Computed values

- A15 Ta<sub>3</sub>Sb, free holes: r²SCAN + SOC (remark: The undoped crystal's own electrons and holes change the coefficient by 10 μV/K or more up to 10²¹ per cm³ at 300 K, up to 10²¹ at 600 K and up to 10²¹ at 900 K, and the second set's often at heavier doping and lower temperature too. Those values hang on the overlap, and on giving electrons and holes the same relaxation time. HSE06 gives these bands no gap) 600 K Seebeck coefficient when doped to 1e+18 carriers per cubic centimeter 13 μV K⁻¹, 600 K Seebeck coefficient when doped to 1e+19 carriers per cubic centimeter 13 μV K⁻¹, 600 K Seebeck coefficient when doped to 1e+20 carriers per cubic centimeter 16 μV K⁻¹, 600 K Seebeck coefficient when doped to 1e+21 carriers per cubic centimeter 40 μV K⁻¹
- ordered Sr<sub>0.8</sub>Ca<sub>0.2</sub>Te in I4/mmm, no. 139, free holes: r²SCAN + SOC 600 K Seebeck coefficient when doped to 1e+18 carriers per cubic centimeter 551 μV K⁻¹, 600 K Seebeck coefficient when doped to 1e+19 carriers per cubic centimeter 354 μV K⁻¹, 600 K Seebeck coefficient when doped to 1e+20 carriers per cubic centimeter 168 μV K⁻¹, 600 K Seebeck coefficient when doped to 1e+21 carriers per cubic centimeter 54 μV K⁻¹
- Mg<sub>3</sub>WO<sub>6</sub> in P2<sub>1</sub>/c, no. 14, free holes: HSE06 + SOC 600 K Seebeck coefficient when doped to 1e+18 carriers per cubic centimeter 794 μV K⁻¹, 600 K Seebeck coefficient when doped to 1e+19 carriers per cubic centimeter 595 μV K⁻¹, 600 K Seebeck coefficient when doped to 1e+20 carriers per cubic centimeter 398 μV K⁻¹, 600 K Seebeck coefficient when doped to 1e+21 carriers per cubic centimeter 207 μV K⁻¹
- GaPO<sub>4</sub> in C222<sub>1</sub>, no. 20, n-type carriers: r²SCAN + SOC 600 K Seebeck coefficient when doped to 1e+18 carriers per cubic centimeter -501 μV K⁻¹, 600 K Seebeck coefficient when doped to 1e+19 carriers per cubic centimeter -306 μV K⁻¹, 600 K Seebeck coefficient when doped to 1e+20 carriers per cubic centimeter -130 μV K⁻¹
- 3R-ZrCl<sub>2</sub> in R3m, no. 160, free holes: HSE06 + SOC 600 K Seebeck coefficient when doped to 1e+18 carriers per cubic centimeter 648 μV K⁻¹, 600 K Seebeck coefficient when doped to 1e+19 carriers per cubic centimeter 450 μV K⁻¹, 600 K Seebeck coefficient when doped to 1e+20 carriers per cubic centimeter 254 μV K⁻¹, 600 K Seebeck coefficient when doped to 1e+21 carriers per cubic centimeter 78 μV K⁻¹
- SrHfTeO6 in P-31c, holes: HSE06 + SOC 600 K Seebeck coefficient when doped to 1e+18 carriers per cubic centimeter 795 μV K⁻¹, 600 K Seebeck coefficient when doped to 1e+19 carriers per cubic centimeter 596 μV K⁻¹, 600 K Seebeck coefficient when doped to 1e+20 carriers per cubic centimeter 398 μV K⁻¹, 600 K Seebeck coefficient when doped to 1e+21 carriers per cubic centimeter 204 μV K⁻¹
- BaNb2O6 in Pmma, holes: r²SCAN + SOC 600 K Seebeck coefficient when doped to 1e+18 carriers per cubic centimeter 795 μV K⁻¹, 600 K Seebeck coefficient when doped to 1e+19 carriers per cubic centimeter 596 μV K⁻¹, 600 K Seebeck coefficient when doped to 1e+20 carriers per cubic centimeter 398 μV K⁻¹, 600 K Seebeck coefficient when doped to 1e+21 carriers per cubic centimeter 202 μV K⁻¹
- ordered Mg<sub>0.5</sub>Zn<sub>0.5</sub>Se in Pna2<sub>1</sub>, no. 33, n-type carriers: HSE06 + SOC 600 K Seebeck coefficient when doped to 1e+18 carriers per cubic centimeter -363 μV K⁻¹, 600 K Seebeck coefficient when doped to 1e+19 carriers per cubic centimeter -177 μV K⁻¹, 600 K Seebeck coefficient when doped to 1e+20 carriers per cubic centimeter -54 μV K⁻¹
- ZnHfN<sub>2</sub> in P3m1, no. 156, n-type carriers: r²SCAN + SOC 600 K Seebeck coefficient when doped to 1e+18 carriers per cubic centimeter -797 μV K⁻¹, 600 K Seebeck coefficient when doped to 1e+19 carriers per cubic centimeter -599 μV K⁻¹, 600 K Seebeck coefficient when doped to 1e+20 carriers per cubic centimeter -401 μV K⁻¹, 600 K Seebeck coefficient when doped to 1e+21 carriers per cubic centimeter -203 μV K⁻¹
- CdZn<sub>4</sub>Te<sub>4</sub>Se in Imm2, no. 44, n-type carriers: HSE06 + SOC 600 K Seebeck coefficient when doped to 1e+18 carriers per cubic centimeter -315 μV K⁻¹, 600 K Seebeck coefficient when doped to 1e+19 carriers per cubic centimeter -140 μV K⁻¹, 600 K Seebeck coefficient when doped to 1e+20 carriers per cubic centimeter -52 μV K⁻¹
- Y(SeO<sub>3</sub>)F in P2<sub>1</sub>/m, no. 11, free holes: r²SCAN + SOC 600 K Seebeck coefficient when doped to 1e+18 carriers per cubic centimeter 753 μV K⁻¹, 600 K Seebeck coefficient when doped to 1e+19 carriers per cubic centimeter 555 μV K⁻¹, 600 K Seebeck coefficient when doped to 1e+20 carriers per cubic centimeter 357 μV K⁻¹, 600 K Seebeck coefficient when doped to 1e+21 carriers per cubic centimeter 166 μV K⁻¹
- C<sub>4</sub>H<sub>8</sub>Li<sub>2</sub>O<sub>8</sub> in P-1, no. 2, n-type carriers: HSE06 + SOC 600 K Seebeck coefficient when doped to 1e+18 carriers per cubic centimeter -721 μV K⁻¹, 600 K Seebeck coefficient when doped to 1e+19 carriers per cubic centimeter -523 μV K⁻¹, 600 K Seebeck coefficient when doped to 1e+20 carriers per cubic centimeter -324 μV K⁻¹, 600 K Seebeck coefficient when doped to 1e+21 carriers per cubic centimeter -117 μV K⁻¹
- TiNiSi-type TiPtGe, free holes: r²SCAN + SOC (remark: The undoped crystal's own electrons and holes change the coefficient by 10 μV/K or more up to 10²⁰ per cm³ at 300 K, up to 10²¹ at 600 K and up to 10²¹ at 900 K, and the second set's often at heavier doping and lower temperature too. Those values hang on the overlap, and on giving electrons and holes the same relaxation time. HSE06 gives these bands no gap) 600 K Seebeck coefficient when doped to 1e+18 carriers per cubic centimeter 14 μV K⁻¹, 600 K Seebeck coefficient when doped to 1e+19 carriers per cubic centimeter 15 μV K⁻¹, 600 K Seebeck coefficient when doped to 1e+20 carriers per cubic centimeter 27 μV K⁻¹, 600 K Seebeck coefficient when doped to 1e+21 carriers per cubic centimeter 78 μV K⁻¹
- CsLi(NH2)2 in P6222, electrons: HSE06 + SOC 600 K Seebeck coefficient when doped to 1e+18 carriers per cubic centimeter -484 μV K⁻¹, 600 K Seebeck coefficient when doped to 1e+19 carriers per cubic centimeter -288 μV K⁻¹, 600 K Seebeck coefficient when doped to 1e+20 carriers per cubic centimeter -118 μV K⁻¹
- Ag<sub>3</sub>VSe<sub>2</sub>S<sub>2</sub> in Cmm2, no. 35, free holes: r²SCAN + SOC (remark: The undoped crystal's own electrons and holes change the coefficient by 10 μV/K or more up to 10¹⁸ per cm³ at 600 K and up to 10¹⁹ at 900 K, and the second set's often at heavier doping and lower temperature too. Those values hang on the gap, and on giving electrons and holes the same relaxation time. r2SCAN usually makes a gap too narrow. HSE06 gives these bands a gap of 1.57 eV) 600 K Seebeck coefficient when doped to 1e+18 carriers per cubic centimeter 644 μV K⁻¹, 600 K Seebeck coefficient when doped to 1e+19 carriers per cubic centimeter 467 μV K⁻¹, 600 K Seebeck coefficient when doped to 1e+20 carriers per cubic centimeter 278 μV K⁻¹, 600 K Seebeck coefficient when doped to 1e+21 carriers per cubic centimeter 114 μV K⁻¹
- Al4SiO8 in C2/m, holes: HSE06 + SOC (remark: The holes are so heavy that they may hop rather than move in bands, which the calculation assumes) 600 K Seebeck coefficient when doped to 1e+18 carriers per cubic centimeter 771 μV K⁻¹, 600 K Seebeck coefficient when doped to 1e+19 carriers per cubic centimeter 573 μV K⁻¹, 600 K Seebeck coefficient when doped to 1e+20 carriers per cubic centimeter 375 μV K⁻¹, 600 K Seebeck coefficient when doped to 1e+21 carriers per cubic centimeter 177 μV K⁻¹
- Ca<sub>4</sub>PNSe in Cmcm, no. 63, free holes: r²SCAN + SOC 600 K Seebeck coefficient when doped to 1e+18 carriers per cubic centimeter 581 μV K⁻¹, 600 K Seebeck coefficient when doped to 1e+19 carriers per cubic centimeter 384 μV K⁻¹, 600 K Seebeck coefficient when doped to 1e+20 carriers per cubic centimeter 200 μV K⁻¹, 600 K Seebeck coefficient when doped to 1e+21 carriers per cubic centimeter 76 μV K⁻¹
- TaAs<sub>2</sub> in C2/m, no. 12, free holes: r²SCAN + SOC (remark: The undoped crystal's own electrons and holes change the coefficient by 10 μV/K or more up to 10²⁰ per cm³ at 300 K, up to 10²⁰ at 600 K and up to 10²¹ at 900 K, and the second set's often at heavier doping and lower temperature too. Those values, of which some even have their sign reversed, hang on the overlap, and on giving electrons and holes the same relaxation time. r2SCAN can close a real gap. HSE06 gives these bands no gap) 600 K Seebeck coefficient when doped to 1e+18 carriers per cubic centimeter -15 μV K⁻¹, 600 K Seebeck coefficient when doped to 1e+19 carriers per cubic centimeter -13 μV K⁻¹, 600 K Seebeck coefficient when doped to 1e+20 carriers per cubic centimeter 7 μV K⁻¹, 600 K Seebeck coefficient when doped to 1e+21 carriers per cubic centimeter 56 μV K⁻¹
- CdSiSb2 in I-42d, holes: HSE06 + SOC 600 K Seebeck coefficient when doped to 1e+18 carriers per cubic centimeter 462 μV K⁻¹, 600 K Seebeck coefficient when doped to 1e+19 carriers per cubic centimeter 276 μV K⁻¹, 600 K Seebeck coefficient when doped to 1e+20 carriers per cubic centimeter 137 μV K⁻¹, 600 K Seebeck coefficient when doped to 1e+21 carriers per cubic centimeter 56 μV K⁻¹
- K<sub>2</sub>AlF<sub>5</sub> in P4/mmm, no. 123, free holes: r²SCAN + SOC (remark: The holes are so heavy that they may hop rather than move in bands, which the calculation assumes) 600 K Seebeck coefficient when doped to 1e+18 carriers per cubic centimeter 817 μV K⁻¹, 600 K Seebeck coefficient when doped to 1e+19 carriers per cubic centimeter 618 μV K⁻¹, 600 K Seebeck coefficient when doped to 1e+20 carriers per cubic centimeter 420 μV K⁻¹, 600 K Seebeck coefficient when doped to 1e+21 carriers per cubic centimeter 220 μV K⁻¹
- double perovskite Ba<sub>2</sub>MgMoO<sub>6</sub>, n-type carriers: r²SCAN + SOC 600 K Seebeck coefficient when doped to 1e+18 carriers per cubic centimeter -718 μV K⁻¹, 600 K Seebeck coefficient when doped to 1e+19 carriers per cubic centimeter -520 μV K⁻¹, 600 K Seebeck coefficient when doped to 1e+20 carriers per cubic centimeter -323 μV K⁻¹, 600 K Seebeck coefficient when doped to 1e+21 carriers per cubic centimeter -143 μV K⁻¹
- half-Heusler TaPtGa, n-type carriers: r²SCAN + SOC (remark: The undoped crystal's own electrons and holes change the coefficient by 10 μV/K or more up to 10¹⁸ per cm³ at 900 K, and the second set's often at heavier doping and lower temperature too. Those values hang on the gap, and on giving electrons and holes the same relaxation time. HSE06 gives these bands a gap of 1.49 eV) 600 K Seebeck coefficient when doped to 1e+18 carriers per cubic centimeter -536 μV K⁻¹, 600 K Seebeck coefficient when doped to 1e+19 carriers per cubic centimeter -340 μV K⁻¹, 600 K Seebeck coefficient when doped to 1e+20 carriers per cubic centimeter -160 μV K⁻¹, 600 K Seebeck coefficient when doped to 1e+21 carriers per cubic centimeter -65 μV K⁻¹
- Ca<sub>3</sub>Si<sub>9</sub>B<sub>36</sub>C in R3m, no. 160, n-type carriers: r²SCAN + SOC 600 K Seebeck coefficient when doped to 1e+18 carriers per cubic centimeter -562 μV K⁻¹, 600 K Seebeck coefficient when doped to 1e+19 carriers per cubic centimeter -365 μV K⁻¹, 600 K Seebeck coefficient when doped to 1e+20 carriers per cubic centimeter -175 μV K⁻¹, 600 K Seebeck coefficient when doped to 1e+21 carriers per cubic centimeter -57 μV K⁻¹
- Ag<sub>2</sub>Sc<sub>2</sub>TiS<sub>6</sub> in P-31m, no. 162, free holes: r²SCAN + SOC (remark: The undoped crystal's own electrons and holes change the coefficient by 10 μV/K or more up to 10¹⁸ per cm³ at 600 K and up to 10¹⁹ at 900 K, and the second set's often at heavier doping and lower temperature too. Those values hang on the gap, and on giving electrons and holes the same relaxation time. r2SCAN usually makes a gap too narrow. HSE06 gives these bands a gap of 1.23 eV) 600 K Seebeck coefficient when doped to 1e+18 carriers per cubic centimeter 623 μV K⁻¹, 600 K Seebeck coefficient when doped to 1e+19 carriers per cubic centimeter 463 μV K⁻¹, 600 K Seebeck coefficient when doped to 1e+20 carriers per cubic centimeter 278 μV K⁻¹, 600 K Seebeck coefficient when doped to 1e+21 carriers per cubic centimeter 108 μV K⁻¹